Computed values

- trigonal W2SnS8 [P-3m1]: rev-vdW-DF2 enthalpy of formation -0.20 eV atom⁻¹
- cubic Zn3GeO [Pm-3m]: MACE-MPA-0 (machine-learned potential) enthalpy of formation -0.22 eV atom⁻¹